A C atom (in C9H21O3Ti; bonded to H, O and 2 C; one of 3 alike) of the adsorbed product of the step O-H* + Ti(OiPr)4 → O-Ti(OiPr)3* + iPrOH on hydroxyl-covered (0001) face of alpha-Al2O3 bearing 15.3 bridged OH groups per square nanometre (at a coverage of 0.73/nm²) was studied in r2SCAN on r2SCAN+rVV10 geometries (remark: the product may have lower forms), where its Bader charge of C (ground state) equals 0.58 e, its Bader charge of C (with the core hole, counting its charge) equals -0.53 e, its adsorbate's gain of Bader electrons with the core hole (which overstates the charge transfer) equals 0.15 and its range of the initial-state C 1s shifts over the like atoms (highest less lowest) equals 0.11 eV.
Sr_i in a-SiCN:H ([H] = 39 at.%) (q = 0, cell-to-cell mean) was studied in r2SCAN+rVV10 on r2SCAN geometries (remark: not checked against measurements; the glass is a bond-switching model; a lower path may be missing), where its barrier to migrate 10 Å from its lowest site equals 2.63 eV.
Within HSE06 hybrid DFT, the oxygen-aluminum pair (O(i)–Al(Si)) in beta-Si3N4 (ground-state structure at each charge state q) (remark: not checked against measurements) is found to have a transition level above valence band (+1/0) of 0.06 eV, a pressure coefficient of the transition level's height above the valence band (+1/0) of -3 meV/GPa and a pressure coefficient of the transition level's depth below the conduction band (+1/0) of 17 meV/GPa.
the change from octahedral [AlCl2(OH)(H2O)3] (S = 0) to trigonal bipyramidal [AlCl2(OH)(H2O)2] (S = 0) in aqueous medium (stoichiometry completed with H₂O(l)) was studied in LC-ωPBE-D3(BJ)/SMD//B3LYP-D4 with no outer waters (remark: not checked against measurements), where its standard Gibbs energy change at 25 °C equals -7.6 kJ/mol.